DFT results

orthorhombic Cd₂MgO₄Sn (space group Amm2), uniaxial strain ∥ [010]: +2% by MACE-MPA-0+D3(BJ) (machine-learned potential) (remark: doubtful: it relaxed to a cell whose proportions differ from the given one's by over 8%) -> energy relative to the unstrained cell 0.922 meV/atom, uniaxial stress, positive in tension 0.998 GPa
rhombohedral B₆O (space group R-3m), -4.5% [0001] uniaxial strain, lateral dimensions fixed by MACE-MPA-0 (machine-learned potential) -> energy relative to the unstrained cell 22.89 meV/atom, uniaxial stress, positive in tension -23.28 GPa